{"formula": "YGaO2Se", "sg": "P4mm, No. 99", "xc": "HSE", "atomic volume [Å³ per atom]": 16}
{"formula": "CdSbP", "sg": "P3m1", "xc": "HSE", "remark": "doubtful", "avg. Fermi velocity vF [10⁵ m/s]": 8.211}
{"formula": "InGa2N2As", "sg": "Imm2, No. 44", "xc": "GGA-PBEsol", "electronic DOS in a window of about ±0.2 eV centered on the Fermi energy [states/eV per atom]": 0.185}
{"formula": "Fr2LiTl3Cl6", "sg": "Amm2, No. 38", "xc": "HSE", "computed direct band gap [eV]": 3.867}
{"formula": "ordered CdSe0.125Te0.875", "sg": "P-4m2, No. 115", "xc": "BLYP+D3(BJ)", "me* [m₀]": 0.06}
{"formula": "LiLuS2", "sg": "P-3m1, No. 164", "xc": "WC", "directionally averaged hole effective mass (harmonic mean) [m₀]": 0.465}
{"formula": "LuAgSe2", "sg": "P2/m, No. 10", "xc": "vdW-DF2", "directionally averaged hole effective mass (harmonic mean) [m₀]": 0.298}
{"formula": "SrInCuS3", "sg": "Cmcm", "xc": "GGA-PBEsol", "formation energy [eV/atom]": -1.0}
{"formula": "ordered In0.25Ga0.75P0.25As0.75", "sg": "R3m, No. 160", "case": "+2% uniaxial strain along [1-100]", "xc": "GGA-PBEsol", "E_strained − E_unstrained [meV per atom]": 2.861, "longitudinal stress in uniaxial tension (+) or compression (−) [GPa]": 1.979}
{"formula": "InGa5P3As3", "sg": "P3m1", "xc": "HISS", "computed direct band gap [eV]": 1.350}
{"formula": "Fr2AsCl5", "sg": "I4mm, No. 107", "xc": "PET-MAD-S 1.6 (machine-learned potential)", "single-crystal elastic constant C44 [GPa]": 9.66, "Poisson's ratio (Voigt–Reuss–Hill average)": 0.223, "longitudinal sound speed in the polycrystalline material [km s⁻¹]": 2.618, "shear sound speed (polycrystalline) [km s⁻¹]": 1.563, "Debye temperature (elastic) [K]": 158.0}
{"formula": "ordered Mg0.5Zn0.5SnAs2", "sg": "I-4, No. 82", "xc": "r²SCAN", "formation energy [eV/atom]": -0.3}
{"formula": "ordered AlP0.125As0.875", "sg": "R3m, No. 160", "xc": "GGA-PBEsol", "softest optical mode frequency at q = 0 (negative if unstable) [cm-1]": 36.34, "mean electronic dielectric constant ε∞": 9.347, "mean κ_lat (T = 300 K) [W/m·K]": 47.24, "300 K lattice thermal conductivity (LTC) transverse to the c axis [W/m·K]": 51.76, "lattice thermal conductivity κL along c at room temperature [W/m·K]": 38.20, "lattice thermal conductivity (κxx + κyy + κzz)/3 at room temperature with one isotope per element [W/m·K]": 47.24}
{"formula": "LiSrSb", "sg": "P4/nmm, No. 129", "xc": "HSE", "computed band gap [eV]": 1.3}
{"formula": "ScCuS2", "sg": "P3m1, No. 156", "xc": "r²SCAN", "formation energy [eV/atom]": -1.5}
{"formula": "Zr3RhGa5", "sg": "P-62m, No. 189", "xc": "PET-OMat-S (machine-learned potential)", "Hill shear modulus [GPa]": 57.92, "Young's modulus (Voigt–Reuss–Hill average) [GPa]": 149.3, "single-crystal elastic constant C11 [GPa]": 171.7, "single-crystal elastic constant C12 [GPa]": 79.57, "single-crystal elastic constant C13 [GPa]": 95.52, "single-crystal elastic constant C33 [GPa]": 176.8}